DFT results

With HSE06 on r2SCAN geometries, we obtain for a Ga atom (bonded to 5 O; to 4 O without the defect; 2.10 Å from the defect) at an O vacancy (charge +2; the missing O was bonded to 1 In, 1 Ga and 1 Zn; nearest metals Ga at 2.1 Å, In at 2.5 Å, Zn at 2.5 Å, In at 3.3 Å and Ga at 3.4 Å) in InGaZnO4 (amorphous, low density, 4.75 g/cm³) (remark: such values missed their lab check; a learned potential made the glass) a quadrupole coupling C_Q of ⁷¹Ga of -19.6 MHz.